{"compound": "TiCu4Zn", "space_group": "Pmmm", "method": "r2SCAN meta-GGA", "principal component of the electric field gradient at the titanium site [×10²¹ V/m²]": 2.75, "asymmetry parameter η of the Ti EFG tensor": 0.26, "magnitude of e²qQ/h at the Ti site [MHz]": 16.4, "frequency of the uppermost Ti NQR line [MHz]": 3.49, "principal component of the electric field gradient at the zinc site [×10²¹ V/m²]": -0.49, "asymmetry parameter η of the Zn EFG tensor": 0.68}
{"compound": "Sc2HfZr4", "space_group": "R3m", "method": "r2SCAN meta-GGA", "principal component of the electric field gradient at the hafnium site [×10²¹ V/m²]": 13.2, "asymmetry parameter η of the Hf EFG tensor": 0.00, "magnitude of e²qQ/h at the Hf site [MHz]": 1078, "frequency of the uppermost Hf NQR line [MHz]": 231}
{"compound": "HfFe4P12", "space_group": "Im-3", "method": "r2SCAN meta-GGA", "principal component of the electric field gradient at the hafnium site [×10²¹ V/m²]": 0.00, "principal component of the electric field gradient at the iron site [×10²¹ V/m²]": 4.48, "asymmetry parameter η of the Fe EFG tensor": 0.00, "principal component of the electric field gradient at the phosphorus site [×10²¹ V/m²]": -6.12, "asymmetry parameter η of the P EFG tensor": 0.59}
{"compound": "Mg2Au3Al", "space_group": "Cmmm", "method": "r2SCAN meta-GGA", "principal component of the electric field gradient at the magnesium site [×10²¹ V/m²]": 0.33, "asymmetry parameter η of the Mg EFG tensor": 0.07, "magnitude of e²qQ/h at the Mg site [MHz]": 1.59, "frequency of the uppermost Mg NQR line [MHz]": 0.475, "principal component of the electric field gradient at the aluminum site [×10²¹ V/m²]": -0.68, "asymmetry parameter η of the Al EFG tensor": 0.21}
{"compound": "Cr2NiPd6", "space_group": "Fmmm", "method": "r2SCAN meta-GGA", "principal component of the electric field gradient at the chromium site [×10²¹ V/m²]": 1.87, "asymmetry parameter η of the Cr EFG tensor": 0.16, "magnitude of e²qQ/h at the Cr site [MHz]": 6.80, "frequency of the uppermost Cr NQR line [MHz]": 3.41, "principal component of the electric field gradient at the nickel site [×10²¹ V/m²]": -5.87, "asymmetry parameter η of the Ni EFG tensor": 0.55}
{"compound": "CuNbS3", "space_group": "Pnma", "method": "r2SCAN meta-GGA", "principal component of the electric field gradient at the copper site [×10²¹ V/m²]": 3.13, "asymmetry parameter η of the Cu EFG tensor": 0.72, "magnitude of e²qQ/h at the Cu site [MHz]": 16.7, "frequency of the uppermost Cu NQR line [MHz]": 9.02, "principal component of the electric field gradient at the niobium site [×10²¹ V/m²]": -3.75, "asymmetry parameter η of the Nb EFG tensor": 0.37}
{"compound": "Pd3Ge", "space_group": "Immm", "method": "r2SCAN meta-GGA", "principal component of the electric field gradient at the germanium site [×10²¹ V/m²]": -7.22, "asymmetry parameter η of the Ge EFG tensor": 0.63, "magnitude of e²qQ/h at the Ge site [MHz]": 34.2, "frequency of the uppermost Ge NQR line [MHz]": 5.51}
{"compound": "NaAlUO5", "space_group": "C2/c", "method": "r2SCAN meta-GGA", "principal component of the electric field gradient at the sodium site [×10²¹ V/m²]": 1.65, "asymmetry parameter η of the Na EFG tensor": 0.53, "magnitude of e²qQ/h at the Na site [MHz]": 4.15, "frequency of the uppermost Na NQR line [MHz]": 2.17, "principal component of the electric field gradient at the aluminum site [×10²¹ V/m²]": -0.84, "asymmetry parameter η of the Al EFG tensor": 0.82}